First-principles data

* orthorhombic CuLiNaP (space group Pmn21, #31): r²SCAN total magnetic moment per atom 0.0 μB per atom
* tetragonal Pd16Ta3Ti9 (space group P4/mmm, #123): r²SCAN total magnetic moment per atom 0.0 μB per atom
* orthorhombic Al2Se3 (space group Imm2, #44): r²SCAN total magnetic moment per atom 0.0 μB per atom
* HgZnSn2P4 (space group I-42m), (100) surface: r²SCAN E_surf 0.7 J/m2
* K3BP2 (space group P4/mbm): r²SCAN bulk elastic modulus 19 GPa
* monoclinic SnZrSr2O6 (space group P21/c, #14): r²SCAN bulk elastic modulus 163 GPa
* hexagonal MoSi2N4 (space group P63/mmc, #194), (0001) face: r²SCAN E_surf 0.1 J/m2
* Y2ZnSe4 (space group P63mc): r²SCAN+rVV10 formation energy from the elements -1.8 eV atom⁻¹
* LaYTiO5 (space group Pnma), Al on Ti's site: r²SCAN, against HSE06's band edges donor transition level below the conduction band minimum 4.03 eV, acceptor energy level E_A measured from the top of the valence band 1.15 eV, trap depth of the deepest defect level, relative to the nearest band edge 1.15 eV
* monoclinic AlCa3LiAs2S2 (space group P2/m, #10): r²SCAN+rVV10 total magnetic moment per atom 0.0 μB per atom
* orthorhombic WSnO4 (space group Pbcn, #60): HSE theoretical E_g 3.4 eV; vs measured: WSnO4 (β, P213): optical gap 2.91 eV (powder, microcubes)
* trigonal PbBaKF5 (space group P3m1, #156): r²SCAN+U density 4.88 g/cc
* rhombohedral Sn2AlLiF12 (space group R-3, #148): r²SCAN total magnetic moment per atom 0.0 μB per atom
* tetragonal Sn2InAgSe2S4 (space group I41/amd, #141): r²SCAN atomic volume 25 Å3/atom
* monoclinic ordered Hf0.5Ti0.5O2 (space group P2/c, #13), (011) face: r²SCAN+U E_surf 1.5 J/m2
* tetragonal SnRa4As4 (space group P42/nmc, #137): r²SCAN+rVV10 total magnetic moment per atom 0.0 μB per atom